Computed values

amorphous InGaZnO_x (In/Ga/Zn molar ratio 4/1/1), In atom (bonded to 6 O at 2.13 to 2.30 Å), defect-free, quenched sample 7 / r2SCAN (remark: such values missed their lab check, which had only other elements; a learned potential made the glass) / ¹¹⁵In quadrupole coupling C_Q (eQV_zz/h): 142 MHz / electric field gradient asymmetry parameter: 0.71